DFT results

r2SCAN meta-GGA gives the (100) surface of TiTa (P4/nmm) (11.4 Å film) a density of states within about 0.2 eV of the Fermi energy of 1.492 states/eV per atom.

r2SCAN meta-GGA gives the trigonal SrLa<sub>2</sub> (10-10) surface (P-3m1, no. 164) (16.4 Å thick layer) a density of states within about 0.2 eV of the Fermi energy of 1.442 states/eV per atom.

r2SCAN meta-GGA predicts that the L12 VPd<sub>3</sub> (111) surface (8.9 Å thick layer) (remark: doubtful) has a density of states within about 0.2 eV of the Fermi energy of 0.885 states/eV per atom and a spin polarization P close to the Fermi level of 46.78 %.

r2SCAN meta-GGA predicts that the tetragonal YPdAs<sub>2</sub> (100) surface (P4/nmm, no. 129) (12.0 Å thick layer) has a density of states within about 0.2 eV of the Fermi energy of 0.531 states/eV per atom.

HSE06 hybrid DFT predicts that the tetragonal SrMgAg (100) surface (P4/nmm, no. 129) (11.3 Å thick layer) has a density of states within about 0.2 eV of the Fermi energy of 0.511 states/eV per atom.

r2SCAN+SOC gives the trigonal ZrTa<sub>3</sub>Al<sub>2</sub>C<sub>2</sub> (11-20) surface (P3m1, no. 156) (4.7 Å thick layer) a density of states within about 0.2 eV of the Fermi energy of 0.550 states/eV per atom.

DFT-LDA predicts that the cubic NiAlP (110) surface (F-43m, no. 216) (7.7 Å thick layer) has a density of states within about 0.2 eV of the Fermi energy of 0.223 states/eV per atom.

HSEsol gives tetragonal Pt<sub>7</sub>SnSb<sub>2</sub> (I4/mmm, no. 139) a density of states within about 0.2 eV of the Fermi energy of 0.170 states/eV per atom.

DFT (PBEsol) gives the tetragonal Au<sub>2</sub>Cu (001) surface (I4/mmm, no. 139) (21.9 Å thick layer) a density of states within about 0.2 eV of the Fermi energy of 0.265 states/eV per atom.

SOGGA predicts that the monoclinic MgPd<sub>2</sub>Ag<sub>6</sub> (001) surface (C2/m, no. 12) (12.0 Å thick layer) (remark: doubtful) has a density of states within about 0.2 eV of the Fermi energy of 0.318 states/eV per atom.

rev-vdW-DF2 gives the orthorhombic Ca<sub>2</sub>In (010) surface (Pnma, no. 62) (10.6 Å thick layer) a density of states within about 0.2 eV of the Fermi energy of 0.899 states/eV per atom.

DFT (PBEsol) predicts that the (0001) surface of MnPt3 (P63/mmc) (4.5 Å film) has a density of states within about 0.2 eV of the Fermi energy of 1.214 states/eV per atom and a maximum local spin moment of 3.868 μB.

HSE06 hybrid DFT gives the tetragonal LaNi<sub>2</sub>SnP (100) surface (P4/nmm, no. 129) (8.5 Å thick layer) a density of states within about 0.2 eV of the Fermi energy of 0.512 states/eV per atom.

DFT (PBEsol) predicts that tetragonal MgAgCu<sub>2</sub> (I4/mmm, no. 139) has a density of states within about 0.2 eV of the Fermi energy of 0.298 states/eV per atom, a mean magnitude of the group velocity on the Fermi surface of 11.30 10⁵ m/s, a Voigt–Reuss–Hill shear modulus of 41.49 GPa, a Young's modulus (Voigt–Reuss–Hill average) of 110.2 GPa, a single-crystal elastic constant C11 of 134.8 GPa and a single-crystal elastic constant C12 of 86.16 GPa.

optPBE-vdW gives the (100) surface of Ta3Mo (Pmma) (4.6 Å film) a density of states within about 0.2 eV of the Fermi energy of 1.267 states/eV per atom.

v2-sregTM gives the (100) surface of Hf2WGa2 (P4/mbm) (3.4 Å film) a density of states within about 0.2 eV of the Fermi energy of 1.127 states/eV per atom.

r2SCAN meta-GGA gives the tetragonal YTaAl (100) surface (P4/nmm, no. 129) (4.1 Å thick layer) a density of states within about 0.2 eV of the Fermi energy of 0.856 states/eV per atom.

WC gives rhombohedral dysprosium oxyfluoride a density of states within about 0.2 eV of the Fermi energy of 4.481 states/eV per atom, a spin polarization P close to the Fermi level of -100 % and a maximum local spin moment of 4.890 μB.

DFT-LDA gives cubic NiCuAl<sub>2</sub> (Fm-3m, no. 225) a density of states within about 0.2 eV of the Fermi energy of 0.226 states/eV per atom and a mean magnitude of the group velocity on the Fermi surface of 10.37 10⁵ m/s.

r2SCAN+D3(BJ)-ATM gives tetragonal ZrAg<sub>2</sub>In (P4mm, no. 99) a density of states within about 0.2 eV of the Fermi energy of 0.549 states/eV per atom and a mean magnitude of the group velocity on the Fermi surface of 5.199 10⁵ m/s.

r2SCAN+SOC gives the (100) surface of LaPtRhGe2 (P4/nmm) (6.4 Å film) a density of states within about 0.2 eV of the Fermi energy of 0.717 states/eV per atom.

HSE06 hybrid DFT predicts that the hexagonal ScCuGe (10-10) surface (P-62m, no. 189) (5.6 Å thick layer) has a density of states within about 0.2 eV of the Fermi energy of 0.273 states/eV per atom.

r2SCAN+SOC predicts that the orthorhombic Pt<sub>2</sub>B (010) surface (Pnnm, no. 58) (8.4 Å thick layer) (remark: doubtful) has a density of states within about 0.2 eV of the Fermi energy of 0.309 states/eV per atom.

DFT (PBEsol) predicts that the (10-10) surface of Mn2Ge (P63/mmc) (3.6 Å film) has a density of states within about 0.2 eV of the Fermi energy of 1.131 states/eV per atom, a spin polarization P close to the Fermi level of -27.65 % and a maximum local spin moment of 3.284 μB.